Calculated properties

RPBE//rev-vdW-DF2 run on N2H4 adsorbed on the Mo(110) surface precovered with 4.5 × 10^14 N(CH3)2/cm², 1.12 nm² cell (remark: the same calculation in rev-vdW-DF2 missed its lab check on clean surfaces; the layer rearranges into a higher form than its reference, and a lower one may exist) finished: energy of adsorption (negative = exothermic) = 0.15 eV, change in E_ads with respect to the pristine surface (positive = less strongly bound) = 1.06 eV
DFT-PBEsol run on α-cristobalite SiO2(101) with 4.9 single silanols per nm², band of the Si-O stretch of OH bonded to Si (the higher in wavenumber of 2 such; one mode per cell) at the reacting site before the step Hf-O-H* + SiMe3(NMe2) → Hf-O-SiMe3* + HNMe2 (earlier: HfCl4 binds at O-H and loses Cl as HCl, then H2O replaces the grafted group's Cl with OH, releasing HCl (three times)), 1.6 nm² cell (remark: not checked against measurements) finished: IIR per cell (E ⊥ surface) = 53 km/mol
HSE06 on r2SCAN+rVV10 geometries run on GaN with dual cation substitution by Li (16.7%) and Ta (16.7%) in the layered-hexagonal (h-BN-type) phase, layers held planar, stress-free, one quasi-random Ga32Li8Ta8N48 cell (remark: not checked against measurements) finished: ΔE relative to wurtzite = 168.1 meV per formula unit
r2SCAN-D4/SMD//B3LYP-D4 run on aqueous Ge–Si oxidation reaction between H2O2 and the Ge(OH)F2–SiH3 molecular cluster model of SiGe, 3 further explicit waters, etchant at 1 mol/L, multistep oxidation (remark: this method missed its lab check; the change with temperature is unreliable; ωB97M-V's barriers for Ge and SiGe are far above those from measured etch rates) finished: log10 of the Eyring rate constant per bond (s⁻¹) at 80 °C and 1 M etchant = 5.0
transition-state theory on rev-vdW-DF2 with r2SCAN+rVV10's prefactor run on a single Pb adatom on monolayer WS2 (remark: the same calculation in r2SCAN+rVV10 missed its lab check on barriers) finished: single-path hopping rate in the most favorable direction at 25 °C = 7.9e+07 s⁻¹, single-path hopping rate in the most favorable direction at 100 °C = 4.7e+08 s⁻¹, single-path hopping rate in the most favorable direction at 250 °C = 3.5e+09 s⁻¹, single-path hopping rate in the most favorable direction at 400 °C = 1.1e+10 s⁻¹
LAK on r2SCAN geometries run on a-InZnO (In:Zn = 2:1), O atom (bonded to 4 In and 1 Zn; 3.18 Å from the defect) at an O vacancy with one H 2.8 Å away (charge -1; as H on metal; the missing O was bonded to 3 In; the metals nearest to the vacant site are In at 1.4 Å, Zn at 2.0 Å, Zn at 2.4 Å, In at 2.5 Å and Zn at 3.2 Å) (remark: such values missed their lab check; a learned potential made the glass; the structure isn't a minimum in HSE06; it may ionize in a larger cell; metals trap two of the electrons, and in HSE06 such forms are almost never as stable as charge +1) finished: ¹⁷O quadrupolar coupling constant C_Q = -1.55 MHz
r2SCAN+rVV10//rev-vdW-DF2 run on MoBr4* dissociation into MoBr3* and Br* on Si-terminated Mo3Si(110) with 7.4 preadsorbed Cl atoms per nm², 1.35 nm² cell (remark: the same calculation in rev-vdW-DF2 missed its lab check on clean surfaces' barriers; the layer rearranges into a higher form than its reference, and a lower one may exist; any barrier to entering the layer is left out) finished: apparent activation barrier, referenced to the gas-phase reactant = -0.64 eV
HSE06 on r2SCAN geometries run on a-InGaO (In:Ga = 2:1), O atom (bonded to 1 In and 2 Ga; to 2 In and 2 Ga without the defect; 2.61 Å from the defect) at interstitial H (charge -1; as a hydroxyl; nearest metals In at 2.6 Å, In at 2.6 Å, In at 2.6 Å, Ga at 2.8 Å and In at 2.9 Å) (remark: such values missed their lab check; a learned potential made the glass; it may ionize in a larger cell; metals trap two of the electrons, and in HSE06 such forms are almost never as stable as charge +1) finished: ¹⁷O quadrupolar coupling constant C_Q = 5.37 MHz
r2SCAN-D4/SMD//B3LYP-D4 run on the aqueous cleavage of the Si-B bond of SiH2(OH)-BH3⁻ (a cluster model of boron-doped silicon) by NH2O⁻, 3 further explicit waters, etchant at 1 mol/L, direct path with no adduct (remark: this method missed its lab check; continuum solvation is poor at so high a charge) finished: effective activation Gibbs energy at 25 °C (maximum rise above the lowest preceding minimum, reactants included) = 100.1 kJ mol⁻¹, log10 of the Eyring rate constant per bond (s⁻¹) at 25 °C and 1 M etchant = -4.7
rev-vdW-DF2 run on unmodified silver (111), ordered monolayer of the thiol C11H24OS (R-SH → RS* + ½ H2, R = 11-hydroxyundecyl), 3.97 molecules per nm², 2 per cell (remark: this kind of calculation missed its lab check; without the metal adatoms that real thiolates bind; such tilts were far too large) finished: tail tilt ⟨θ⟩ from the surface normal = 48 deg
B2GP-PLYP-D3(BJ)//ωB97X-D3(BJ) run on gaseous LaH(OEt)2, name: diethoxohydridolanthanum (remark: not checked against measurements) finished: IP_vert = 8.01 eV, ionization energy (adiabatic, cation rearranged) = 6.70 eV, E(neutral) − E(anion) with both at the neutral equilibrium geometry = 0.46 eV, EA_ad = 0.53 eV, vertical detachment energy of the anion = 0.63 eV
PBEsol at r2SCAN's lattice run on cubic InP in No. 216, complex of a Be-for-In substitution and antisite P on the In sublattice (Be_In–P_In), charge -1, Cs symmetry (remark: further local modes may be missing; the cell may be too small) finished: Be–P separation averaged over 4 neighbours of the defect's beryllium atom (64-site supercell, single-k-point sampling) = 2.237 Å, average P–P bond length over 3 bonds to the defect P in a 64-site supercell with one k-point = 2.366 Å
RPBE//rev-vdW-DF2 run on loss of one F atom from adsorbed SiFCH3 to the surface, forming SiCH3* and F*, on Si-terminated Mo5Si3(110) finished: activation barrier relative to the adsorbed reactant = 0.83 eV
RPBE ΔSCF on r2SCAN+rVV10 geometries run on Ru(0001) with a quarter monolayer of atomic oxygen adsorbed at hcp hollows in a (2×2) arrangement, N atom (bonded to H and 2 C, and to Ru of the surface; donating an H bond to O) of intact adsorbed HNEt2, coverage 0.99 per nm² (remark: not checked against measurements) finished: core-level N 1s binding-energy shift (relative to N bonded to H and 2 C in gaseous HNEt2, after adding the adsorbate-free surface's work function) = -0.06 eV
HSE06-D3(BJ)//r2SCAN+rVV10 run on GaN(10-10) with all outermost Ga and N atoms singly capped by F and H respectively, etch step *GaF + HF(g) → *GaF-F + H (on 1 N) (HF splitting its H-F bond), 0.99 nm² cell (remark: not checked against measurements) finished: binding energy of the reactant to the surface (negative if bound) = -0.54 eV, reaction energy from separated reactants to product = 0.42 eV
BEEF-vdW on rescaled rev-vdW-DF2 geometries run on H in place of one Si atom 2.6 Å below the Si-terminated MnP-type RhSi(011) surface, axes b < a < c (remark: the same calculation in rev-vdW-DF2 missed its lab check on pure metals) finished: substitutional formation energy of H on the Si site relative to ½ H2(g) and bulk Si = 2.57 eV, E_segr from a like site at 4.2 Å depth to this site (negative if exothermic) = 0.00 eV
ωB97M-V//r2SCAN+rVV10 run on α-AlF3(01-12) + 1 AlF3, reaction Al(acnac)2* + F* + Hacnac(g) → Al(acnac)3* + HF(g) (acnac = 4-iminopent-2-en-2-olate) at the added Al atom (originally bonded to 5 F), 1.92 nm² cell (remark: not checked against measurements; a state may be metastable; crowded by its periodic images) finished: reaction energy of the ligand's uptake = -0.49 eV
DFT (r2SCAN) run on C atom replacing Si at the coincident-lattice interface between tetragonal WSi2(110) and the Si-terminated (111) face of 3C-SiC, one solute atom per 0.71 nm², matched at 4:9 surface cells, rotated by 0.2°, SiC strained by -1.7% and -2.5% (remark: not checked against measurements; an idealized interface, with no sites tried inside the SiC; a lower, rearranged form isn't counted; includes a transfer of charge that parted faces wouldn't have) finished: E_seg at the SiC fracture surface vs. a bulk WSi2 substitutional site (negative = bound) = -2.23 eV
CCSD(T)//ωB97X-D3(BJ) run on gas-phase ion-pair formation e⁻ + SnEtCl3 → SnEtCl2⁺ + Cl⁻ + e⁻ (remark: not checked against measurements) finished: thermochemical threshold at 0 K = 7.91 eV
DFT (r2SCAN) run on regular C-C bond with an added Cl atom near the SiO2/polar-face 4H-SiC interface (model 4), 1.1 Å into the 4H-SiC from interface 1, the Si face, (0001), of 4H-SiC against SiO2 (remark: one site in one model; the passivant doesn't stay bonded at the defect; its depth differs with its charge; not checked against measurements) finished: Cl binding energy at fixed charge state q = -1 (free-atom reference, positive = bound) = 3.14 eV, BE w.r.t. free Cl atom (positive = bound, midgap EF in 4H-SiC) = 0.70 eV, binding energy relative to an isolated Cl atom with the Fermi level at the conduction band minimum of 4H-SiC (positive = bound) = 2.00 eV
r2SCAN + T-matrix and Boltzmann transport run on zinc-blende GaSb, Sn-for-Sb substitution (Sn_Sb), charge -1, no free-carrier scattering, 1e20 defects/cm³ (remark: this method missed its lab check on dopants that give free carriers; the defect's scattering is probably a little low) finished: mean phonon-defect scattering rate τ⁻¹ at a frequency of 0.5 THz = 0.0057 ns⁻¹, mean phonon-defect scattering rate τ⁻¹ at a frequency of 1 THz = 0.16 ns⁻¹, mean phonon-defect scattering rate τ⁻¹ at a frequency of 1.5 THz = 6.5 ns⁻¹, mean phonon-defect scattering rate τ⁻¹ at a frequency of 2 THz = 10 ns⁻¹, mean phonon-defect scattering rate τ⁻¹ at a frequency of 3 THz = 0.23 ns⁻¹
DFT (r2SCAN) run on a-InZnO (In:Zn = 1:2), O atom (bonded to 4 In; 2.70 Å from the defect) at interstitial H (charge -1; as H on metal; nearest metals Zn at 1.8 Å, In at 2.0 Å, Zn at 2.8 Å, Zn at 3.0 Å and In at 3.0 Å) (remark: such values missed their lab check; a learned potential made the glass; usually not the lowest form at this charge; the sign means little, as η is near 1) finished: ¹⁷O quadrupolar coupling constant C_Q = -1.83 MHz, EFG asymmetry parameter η = 0.96
DFT (r2SCAN) run on beta-Ga2O3, complex of a Hf-for-Ga substitution and a native O interstitial (Hf_Ga–O_i), charge +1, on the Ga site with 6 O at 1.94 to 2.07 Å and the O site with 3 Ga at 1.84 to 1.94 Å finished: net Bader charge of one oxygen atom located 1.1 Å from the centre of the defect = -0.67 e, net Bader charge of one oxygen atom located 1.5 Å from the centre of the defect = -0.79 e, O Bader charge averaged over 2 atoms located 2.2 Å from the center of the defect = -1.31 e, O Bader charge averaged over 2 atoms located 2.6 Å from the center of the defect = -1.31 e, net Bader charge of one gallium atom located 2.6 Å from the centre of the defect = 1.96 e, net Bader charge of one gallium atom located 2.8 Å from the centre of the defect = 1.92 e
hybrid DFT (HSE06) run on hexagonal La2O3, complex of a Zr-for-La substitution and a native O interstitial (Zr_La–O_i), charge +2, spin 1/2, about C1 symmetry, nucleus: Zr with 6 O at 2.05 to 2.33 Å, part of the defect, 2.33 Å from the atom with the most spin finished: quadrupolar coupling constant of ⁹¹Zr = -55.8 MHz, EFG asymmetry parameter η = 0.35, integrated spin magnetization in the atom's Voronoi volume = -0.010 electrons, s-orbital spin population in the atom's PAW sphere = -0.002 electrons, atomic d spin population ρd (PAW sphere) = -0.006 electrons